According to PET-OMAD-S (machine-learned potential), trigonal NaLiTeSe in P3m1 (4/4 superlattice) has a ΔHf of -0.73 eV per atom.
At the r2SCAN level, tetragonal SrBaHf₂O₆ in P4/mmm shows a ΔHf of -3.74 eV per atom.
According to PBE, cubic ZrPtGe in F4̄3m (remark: doubtful: it includes the strain energy of another functional's geometry) has a ΔHf of -0.97 eV per atom.
At the RPBE level, In2MnAlO6 in P-6m2 (1 + 1 superlattice) (remark: doubtful: it includes the strain energy of another functional's geometry) shows a ΔHf of -1.76 eV per atom.
At the PBE level, hexagonal Nb₄AlGaC₂ in P6̄m2 (1/1 superlattice) shows a ΔHf of -0.60 eV per atom.
At the optB88-vdW level, monoclinic SrCaN in P2/c (2/2 superlattice) shows a ΔHf of -0.83 eV per atom.
At the PET-OMat-S (machine-learned potential) level, trigonal GaAlBiSb in P3m1 (3/3 superlattice) shows a ΔHf of -0.02 eV per atom.
According to RPBE, Cu4O2SeS in P2 (1 + 1 superlattice) (remark: doubtful: it includes the strain energy of another functional's geometry) has a ΔHf of -0.15 eV per atom.
At the PBEsol level, Mg2Cu4SnSi in P-6m2 (1 + 1 superlattice) (remark: doubtful: it includes the strain energy of another functional's geometry) shows a ΔHf of -0.05 eV per atom.
According to MACE-MPA-0+D3(BJ) (machine-learned potential), a two-dimensional (2D) nanosheet of gallium telluride has a ΔHf of -0.26 eV per atom.
At the PBE level, monoclinic In₃Ga₃P₅As in Cm (1/1 superlattice) (remark: doubtful: it includes the strain energy of another functional's geometry) shows a ΔHf of -0.29 eV per atom.
At the r2SCAN+rVV10 level, a sheet of Ge2SbBiSe5 shows a ΔHf of -0.24 eV per atom.
At the PBE level, Hf3ZrSiCN2 in P1 (2 + 2 superlattice) shows a ΔHf of -1.22 eV per atom.
At the PET-OMAD-S (machine-learned potential) level, orthorhombic K₂AgP in Cmcm shows a ΔHf of -0.34 eV per atom.
According to PET-OMat-S (machine-learned potential), trigonal MoWSi₂C₄ in P3m1 (2/2 superlattice) has a ΔHf of 0.27 eV per atom.
According to PBEsol, cubic perovskite MgRbF₃ (remark: doubtful: it includes the strain energy of another functional's geometry) has a ΔHf of -3.42 eV per atom.
At the PBE level, CoCu in P4/nmm (2 + 2 superlattice) shows a ΔHf of 0.09 eV per atom.
According to PET-MAD-S 1.6 (machine-learned potential), HfMgZn4 in F-43m (1 + 1 superlattice) has a ΔHf of -0.14 eV per atom.
According to PBEsol, LiLaCdSbAs in Pmmm (2 + 2 superlattice) has a ΔHf of -0.68 eV per atom.
According to SevenNet-0 (machine-learned potential), CdZnAsI in R3m (remark: doubtful: it relaxed to a cell whose proportions differ from the given one's by over 8%) has a ΔHf of -0.31 eV per atom.
According to PET-OMat-S (machine-learned potential), rhombohedral Pb₃CdSe₂S₂ in R3m (2/2 superlattice) has a ΔHf of -0.53 eV per atom.
According to PET-OMat-S (machine-learned potential), orthorhombic Fe₂Co₂PdPtNi₂ in Pmmm (1/1 superlattice) has a ΔHf of -0.09 eV per atom.
According to LDA, monoclinic Sn₄S₂SeTe in Pm (remark: doubtful: it includes the strain energy of another functional's geometry) has a ΔHf of -0.42 eV per atom.
At the MACE-MPA-0 (machine-learned potential) level, rhombohedral silver niobate in R3̄c shows a ΔHf of -1.92 eV per atom.